{"compound": "Ge2O7Ta2", "space_group": "Cmc21", "system": "CB electrons", "method": "r²SCAN + SOC", "Seebeck coefficient at 600 K (doping 1e+18 per cm³) [μV/K]": -599, "Seebeck coefficient at 600 K (doping 1e+19 per cm³) [μV/K]": -401, "Seebeck coefficient at 600 K (doping 1e+20 per cm³) [μV/K]": -210, "Seebeck coefficient at 600 K (doping 1e+21 per cm³) [μV/K]": -75}
{"compound": "Ge3IrLa", "space_group": "I4mm", "system": "CB electrons", "method": "HSE06 + SOC", "Seebeck coefficient at 600 K (doping 1e+18 per cm³) [μV/K]": 2, "Seebeck coefficient at 600 K (doping 1e+19 per cm³) [μV/K]": 2, "Seebeck coefficient at 600 K (doping 1e+20 per cm³) [μV/K]": 2, "Seebeck coefficient at 600 K (doping 1e+21 per cm³) [μV/K]": 1}
{"compound": "CaC2-type BaC2", "system": "holes", "method": "r²SCAN + SOC", "Seebeck coefficient at 600 K (doping 1e+18 per cm³) [μV/K]": 856, "Seebeck coefficient at 600 K (doping 1e+19 per cm³) [μV/K]": 658, "Seebeck coefficient at 600 K (doping 1e+20 per cm³) [μV/K]": 459, "Seebeck coefficient at 600 K (doping 1e+21 per cm³) [μV/K]": 258}
{"compound": "Al2CaSi2", "space_group": "P-3m1", "system": "holes", "method": "HSE06 + SOC", "Seebeck coefficient at 600 K (doping 1e+18 per cm³) [μV/K]": -49, "Seebeck coefficient at 600 K (doping 1e+19 per cm³) [μV/K]": -46, "Seebeck coefficient at 600 K (doping 1e+20 per cm³) [μV/K]": -2, "Seebeck coefficient at 600 K (doping 1e+21 per cm³) [μV/K]": 52}